At the transition-state theory on r2SCAN+rVV10 level, the reaction GaCl3(g) → GaCl2* + Cl* (dissociative adsorption; GaCl2 goes to the Sb atom and Cl to the Al atom) at two bonded surface atoms (bare Al and bare Sb) on clean AlSb(110) (1.61 nm² cell) (remark: this method missed its lab check on barriers; the saddle may be that of another motion) shows a log10(k/s⁻¹) from the adsorbed state at 400 °C of 8.8, a log10(k/s⁻¹) from the adsorbed state at 550 °C of 9.6 and a log10(k/s⁻¹) from the adsorbed state at 700 °C of 10.2.

At the rev-vdW-DF2 level, MoH2Cp2 adsorbed on Si-terminated tetragonal MoSi2(112) precovered with 3.0 (Cp) per nm² (1.65 nm² cell) (remark: this method missed its lab check on clean surfaces; an adsorbed state may be short-lived; the search may have missed a lower arrangement of the layer; it binds differently on the clean surface) shows a ΔE_ads relative to the clean surface (positive = weaker adsorption) of 0.44 eV.

According to r2SCAN-D4//ωB97X-D3(BJ), the gas-phase dissociative ionization e⁻ + GaH(NMe2) → GaH + NMe2⁺ (rearranged) + 2 e⁻ (remark: not checked against measurements) has a 0 K thermochemical threshold energy of 7.69 eV.

According to PBE0-D3(BJ)/SMD//B3LYP-D4, the aqueous cleavage of the Si-N bond of Si(OPO(OH)2)(OH)2-NHSiH3 (a cluster model of nitride in phosphoric acid) by HF with H3PO4 (3 further explicit waters, etchant at 1 mol/L, its parts already together, associative path) (remark: this method missed its lab check; the change with temperature is unreliable; ωB97M-V's Si-N barriers are far below those from measured etch rates) has a base-10 logarithm of the per-bond Eyring rate in s⁻¹ at 80 °C and a pre-associated etchant concentration of 1 mol L⁻¹ of 4.4 and a base-10 logarithm of the per-bond Eyring rate in s⁻¹ at 160 °C and a pre-associated etchant concentration of 1 mol L⁻¹ of 6.0.

At the rev-vdW-DF2 level, the transition state for B diffusion into Ru(10-11) (1.5 B atoms/nm², between its most stable site up to 2.15 Å deep and that 2.15 to 4.3 Å deep) shows a maximum displacement of the host atoms of 0.38 angstrom and a strain energy in the host matrix of 2.17 eV.

At the r2SCAN+rVV10 on rev-vdW-DF2 geometries level, an ordered monolayer of the amine C12H27N (R-NH2 → RNH2*, R = dodecyl) on bare Ag(111) substrate (3.97 molecules per nm², 2 per cell) (remark: not checked against measurements) shows a ΔE_rxn per molecule (vs uncoated surface + gas, negative if favourable) of -1.53 eV and a φ (uncoated substrate) of 4.55 eV.

At the r2SCAN ΔSCF level, Sr on Hf's site next to Zr on Hf's site in monoclinic HfO2 [P21/c] (charge -2, atom: Sr with 7 O at 2.27 to 2.46 Å, part of the defect) (remark: such values missed their lab check, which had only other elements) shows a Sr 3d core-level shift with respect to Sr_Hf in the -2 charge state of 0.04 eV, an initial-state Sr 3d binding-energy shift with respect to the Sr_Hf defect with charge -2 of 0.04 eV and a final-state contribution to the Sr 3d core-level shift relative to Sr on the Hf site in charge state -2 of 0.00 eV.

At the HSE level, a vacancy on the C sublattice near the nitrided SiO2/4H-SiC interface on the polar faces (0.8 Å into the 4H-SiC from interface 2, the C face, (000-1), of 4H-SiC against nitrided SiO2, at a site bonded to 1 O + 3 Si) (remark: one site in one model; one charge is only metastable; this method missed its lab check; includes rebonding) shows a fixed-geometry -2 → -1 level above the valence-band edge of 4H-SiC of 2.53 eV, a Franck-Condon relaxation energy in charge state -1 after the vertical transition from -2 of 0.90 eV and a configuration-coordinate difference ΔQ between the -1 and -2 charge states of 3.3 amu^½ Å.

At the rev-vdW-DF2 level, SiH3 adsorbed on Mo(110) precovered with 1.7 acac per nm² (1.75 nm² cell, acac: acetylacetonate) (remark: an adsorbed state may be short-lived; the search may have missed a lower arrangement of the layer) shows a minimum adsorbate–surface Si–Mo distance of 2.50 angstrom, a minimum adsorbate–surface H–Mo distance of 1.86 angstrom and a longest Si-H bond length in the adsorbate of 1.73 angstrom.

At the r2SCAN+rVV10 level, the reaction AsH3(g) + CH3* → AsH2* + CH4(g) (exchange with a surface group; the molecule's H atom bonds to the surface group's C atom, and the rest of the molecule stays on the surface) at a surface In atom on otherwise clean InP(110) (a neighbouring P bears H, 1.47 nm² cell) shows a q_Bader of the reacting In atom at the TS of 1.05 e, a q_Bader of the reacting C atom at the TS of -0.43 e, a q_Bader of the reacting As atom at the TS of 0.32 e and a q_Bader of the reacting H atom at the TS of 0.15 e.

According to LAK on r2SCAN geometries, C2/m β-Ga2O3 with 1.67% Ce substitution on the Ga sublattice (6.3×10²⁰ dopants/cm³) (periodic array of neutral dopants, site beside 6 O, at the undoped r2SCAN lattice, no spin-orbit coupling) (remark: the same calculation in HSE06 missed its lab check; dopant states pin the Fermi level, so the carrier count is an estimate) has a m*_opt along a (rigid-band model of the undoped host at the same electron density) of 0.323 m_0, a m*_opt along b (rigid-band model of the undoped host at the same electron density) of 0.323 m_0 and a conductivity effective mass normal to a and b for the undoped host with rigid bands filled to the same electron concentration of 0.312 m_0.

At the HSE level, osmium incorporated on the tin sublattice (Os_Sn) in tetragonal rutile SnO2 (net spin 3 μB at charge +1 and 2 μB at charge 0) shows a donor level (+1/0) above Ev of 2.15 eV and a donor level (+1/0) below Ec of 0.71 eV.

At the HSE level, an O vacancy with added 2 F near the interface of SiO2 on Si0.75Ge0.25(110) strained to Si (0.3 Å into the amorphous SiO2 from interface 1) (remark: one site in one model) shows a net spin moment of the cell at charge 0 of 0.00 μB.

According to r2SCAN+rVV10, layered hexagonal (held flat) AlN with Mg on 4.17% of the cation sites and Ge on 4.17% of the cation sites (stress-free, one quasi-random Al44Mg2Ge2N48 cell) (remark: not checked against measurements) has an a-axis lattice parameter of 3.299 angstrom and a c-axis length of 4.157 angstrom.

According to GGA-PBEsol, Ta segregant at the coincidence interface between Ir(111) and β-Si3N4(0001) (one solute atom per 1.60 nm², matched at 25:3 surface cells, rotated by 30°, Si3N4 strained by 3.2% and 3.2%) (remark: not checked against measurements; an idealized interface, with no sites tried inside the Si3N4) has an impurity segregation energy from substitutional solution in bulk iridium, energetically most favourable site (negative if bound) of -0.74 eV.

At the r2SCAN+rVV10 level, the reaction Hf-O + H2 → Hf-H + H-O of one molecule with one Hf-O bond in amorphous Hf2Si2O5N2 (at one 2.33 Å bond picked as typical, with the attacked Hf bonded to 5 O and 2 N, and the leaving O to 1 Si and 2 Hf at angles of 87° and 108° to the bond) (remark: this method missed its lab check on reaction energies; a learned potential made the glass; other bonds change too; the search is unsure in glasses with a metal; the attacked bond doesn't fully break) shows an energy of reaction from the separated gas molecule and glass, negative when energetically favored of 1.13 eV.